formula & symmetry & system & theory & remark & work function φ [eV] \\
\hline
Co3Ni2O8 & #12 & (100) slab, 4.4-Å-thick slab & PBEsol & doubtful & 5.57 \\
TaFe2Pt & #119 & (100) slab, 7.4-Å-thick slab & r2SCAN & - & 4.62 \\